Calculated properties

crystal	symmetry	method	remark	alloy formation enthalpy from the Pmm2 parent compounds Ga₄Sb₃Bi and Al₄Sb₃Bi [meV per atom]
Al₂Ga₂Sb₃Bi	No. 25	HSE06	doubtful: it includes the strain energy of another functional's geometry	2.530